Simulation summary

Within r²SCAN with HSE06 band edges, Fe(Nb) in Nb3CuO8 (P21/c) (4e site (0.25, 0.75, 0.42)) (remark: further charges may be stable) is found to have a transition level above valence band (-2/-3) of 1.35 eV and a transition level below conduction band (-2/-3) of 0.43 eV.